crystal & system & method & remark & quadrupole coupling C_Q of ¹⁷O [MHz] \\
\hline
amorphous In-Ga-Zn oxide (In:Ga:Zn = 5:1:6) & O atom (bonded to 3 In and 1 Zn; 3.56 Å from the defect) at an O vacancy (charge +2; the missing O was bonded to 4 Zn; nearest metals Zn at 2.5 Å, Zn at 2.6 Å, Zn at 2.6 Å, Zn at 2.9 Å and Zn at 3.0 Å) & LAK on r2SCAN geometries & such values missed their lab check; a learned potential made the glass & -1.52 \\